{"formula": "HfMo2Se4Te2", "sg": "P3m1", "xc": "TM", "remark": "doubtful: it includes the strain energy of another functional's geometry", "E_f [eV atom⁻¹]": -0.71}
{"formula": "IrCo2Cu2Al", "sg": "Imm2", "case": "pressurized to 12 GPa", "xc": "DFT (PBEsol)", "volume [Å^3/atom]": 11.5}
{"formula": "WCo7", "sg": "Fm-3m", "case": "+1% equibiaxial strain in (001)", "xc": "v2-sregTM", "DOS near EF (about ±0.2 eV) [states/eV per atom]": 0.833, "spin polarization P close to the Fermi level [%]": -70.70, "maximum local spin moment [μ_B]": 2.027}
{"formula": "FeCoCl3I", "sg": "P1", "xc": "DFT (PBEsol)", "E_f [eV atom⁻¹]": -0.51}
{"formula": "Pu4SeS3", "sg": "Pm-3m", "xc": "SCAN+rVV10", "DOS near EF (about ±0.2 eV) [states/eV per atom]": 3.253, "spin polarization P close to the Fermi level [%]": 93.54, "maximum local spin moment [μ_B]": 5.534}
{"formula": "ScCoGeC", "sg": "Pmc21", "xc": "r²SCAN+rVV10", "volume [Å^3/atom]": 14.1}
{"formula": "CrBiS2", "sg": "R-3m", "xc": "r²SCAN+rVV10", "net magnetization [μB per atom]": 0.00}
{"formula": "TiSnN2H2", "sg": "P4mm", "xc": "MACE-MPA-0 (machine-learned potential)", "minimum optical phonon frequency ω_min at the Γ point (imaginary modes negative) [1/cm]": -578.7}
{"formula": "Co2Fe3Ni2", "sg": "R3m", "case": "at the lattice parameters of Co2Pd3Ni2", "xc": "DFT (PBEsol)", "DOS near EF (about ±0.2 eV) [states/eV per atom]": 1.294, "spin polarization P close to the Fermi level [%]": -73.75, "maximum local spin moment [μ_B]": 2.757}
{"formula": "MnRh2Pb4", "sg": "P4/mmm", "xc": "BLYP", "remark": "not the ground state", "theoretical band gap Eg [eV]": 0.00}
{"formula": "Ir4NiCu5", "sg": "P3m1", "xc": "MACE-MPA-0 (machine-learned potential)", "volume [Å^3/atom]": 13.1}
{"formula": "V3NbFe2", "sg": "P4/mmm", "xc": "DFT (PBEsol)", "net magnetization [μB per atom]": 0.19}